With RPBE ΔSCF on r2SCAN+rVV10 geometries, we obtain for a Sn atom (in Cl2Sn; bonded to 2 Cl, and to 2 Si and 2 Ti of the surface) of reacted SnCl4 (split into Cl2Sn (on Si and Ti) and 2 × Cl (on Ti)) on pristine C54 TiSi$_{2}$(001) (θ = 0.64 nm⁻²) (remark: its lab check passed, but had no case like this; the thin slab distorts; the surface is metastable, as it has a lower form; its calibration, in a metal, may not carry over; other products may be lower) a Sn 3d5/2 core-level binding energy (CLBE, Fermi-level reference, aligned to one measured peak) of 485.24 eV.

Calculations on an ordered monolayer of the thiol C4H10S (R-SH → RS* + ½ H2, R = butyl) on bare (100)-oriented TiC surface (3.57 molecules per square nanometre, with 1 in the computational cell) with optB88-vdW on rev-vdW-DF2 geometries (remark: not checked against measurements; noisy by about 0.05 eV) yield a work function of the surface without the monolayer of 4.70 eV.

Calculations on Al substituting for Si in a stack of a-HfO$_{2}$ and a-SiO$_{2}$ between TiN(001) electrodes, with 1.7 extra O per nm² (2.9 Å from the electrode's outer plane at interface 2 (with the amorphous SiO2), at a site bonded to 4 O, 8.6×10¹³ per cm²) with PBEsol (remark: one site in one model; not checked against measurements) yield a formation energy at the electrode's Fermi level (against fcc Al and Si) of -0.31 eV.

Calculations on the reaction Nb-O + H2S → Nb-SH + H-O of one molecule with one Nb-O bond in Nb$_{2}$O$_{5}$ in non-crystalline form (single typical site, bond length 1.94 Å, target Nb coordination: 7 O, leaving O coordination: 2 Nb, bond angle at O: 166°, molecule alongside but not yet reacted) with r2SCAN+rVV10 (remark: a learned potential made the glass) yield a distance between the attacked Nb and the leaving O of 1.99 Å, a Nb···S separation of the attacked centre and the guest molecule's S of 2.65 Å, a r(S_mol···H_transferred) of 1.34 Å and an internuclear distance r from the migrating H to the leaving-group O of 2.52 Å.

Calculations on the band of the O-H stretch of hydrogen-bonded OH bonded to Hf and Si (one mode per cell) at the reacting site before the step O-HfCl3* + H → O-HfCl2* + HCl (earlier: HfCl4 binds at O-H and loses Cl as HCl) on low-cristobalite SiO$_{2}$(101) (single-silanol coverage: 4.9 nm⁻²) (computational cell 1.6 nm² in area) with PBEsol (remark: not checked against measurements) yield an IR intensity per cell with the field normal to the surface of 2.2 km/mol.

Calculations on CH3CCH2N(CH3)CH3 adsorbed on Al-terminated NiAl(100) with optB88-vdW//rev-vdW-DF2 (remark: the same calculation in rev-vdW-DF2 missed its lab check) yield a ΔE$_{f}$ (vs. CH$_{4}$(g), NH$_{3}$(g), H$_{2}$(g)) of 2.70 eV.

With one-shot HSE06 on r2SCAN+rVV10 orbitals and geometries, we obtain for a free-standing rutile (P42/mnm) TiO$_{2}$(110) slab with 6 cation layers (2×1 cell, bare, 1 Sr and 1 V_O per 38 Å² cell with Sr substituted for Ti, dopants in the middle layers) (remark: not checked against measurements; one-shot gaps come out too wide in this compound; the k-mesh can miss a band edge) an electron affinity of the surface with the higher vacuum level of 4.69 eV, an electron affinity E$_{ea}$ of the termination with the lower vacuum energy of 4.16 eV and a calculated bandgap energy (counting any surface states) of 3.8 eV.

With HSE06+D3(BJ), we obtain for an O vacancy near the interface of amorphous SiO$_{2}$ on monolayer MoS$_{2}$ (distance to interface 2 = 7.3 Å, in a-SiO$_{2}$, Si coordination number 2) (remark: one site in one model; a metastable level; not converged with the cell's size; this method missed its lab check) an energy separation from the monolayer MoS$_{2}$ VBM up to the (+2/+1) transition level of 1.30 eV, a (+2/+1) charge transition level relative to the monolayer MoS$_{2}$ CBM, measured downward of 0.82 eV, a +2/+1 trap level above the valence band edge of amorphous SiO$_{2}$ of 4.03 eV and an E$_{c}$ − E(+2/+1), amorphous SiO$_{2}$ of 3.44 eV.

Calculations on a zinc–beryllium defect pair (Zn$_{Ga}$–Be$_{i}$) in hexagonal gallium mononitride (charge +1, Cs symmetry, local vibrational mode: the 6th highest of 7, mostly of atoms other than the defect's Be, in a phonon gap) with r2SCAN (remark: its lab check passed, but had no case like this) yield a mode frequency (harmonic) of 454 cm⁻¹.

With HSE06, we obtain for Ge on Ga's site with added H near the interface of amorphous HfO2 on amorphous InGaZnO4 (2.9 Å into the amorphous InGaZnO4 from interface 1) (remark: one site in one model; shallow levels aren't counted) a stable charge state q for any E$_{F}$ in the a-InGaZnO$_{4}$ gap of 2 e.

With r2SCAN, we obtain for a vacancy on the Si site near the interface of the HfO$_{2}$/SiO$_{2}$ layers on Si(001) (3.0 Å beneath the top (001) surface of Si in contact with SiO$_{2}$, interface 1) (remark: one site in one model; shallow levels aren't counted; a nearby site is lower; a lower state of another sort isn't counted) a q(E$_{F}$ = E$_{VBM}$), Si of 1 e and a stable defect charge at the n-type limit of the Si gap (E$_{F}$ = E$_{CBM}$) of -2 e.

Calculations on the reaction Ti(N(CH3)2)2Cl2* → Ti(N(CH3)2)Cl2* + N(CH3)2* on Al-terminated γ-TiAl(110) precovered with 17.5 Al per nm² (slab area 1.37 × 10⁻¹⁴ cm² per cell) with harmonic transition-state theory on optB88-vdW//rev-vdW-DF2 (remark: the same calculation in rev-vdW-DF2 missed its lab check on clean surfaces' barriers; may be too fast, as any rise to the separated fragments isn't counted) yield a log10 of the rate constant of the forward reaction in s⁻¹ at 200 °C of 9.9, a log10 of the rate constant of the forward reaction in s⁻¹ at 300 °C of 10.6, a log10 of the rate constant of the forward reaction in s⁻¹ at 400 °C of 11.1 and a log10 of the reactive uptake coefficient per gas-surface collision at T = 300 °C of 0.0.